DFT results

rev-vdW-DF2 gives SiH3CH3_ad on the CoSi(100) facet terminated by both Co and Si and already bearing CH2CHCH2 at a surface density of 3.4 nm⁻² (supercell area of 1.17 nm²) (remark: the layer rearranges into a higher form than its reference, and a lower one may exist) a shortest bond from adsorbate Si to surface Co of 2.33 Å, a shortest bond from adsorbate H to surface Co of 1.49 Å, a C-H bond length within the adsorbate of 1.10 Å, a C-Si bond length within the adsorbate of 1.90 Å and a longest Si-H bond length within the adsorbate of 1.80 Å.